* monoclinic TiAlTlGeO6 [C2]: r²SCAN average volume per atom 20.7 Å³/atom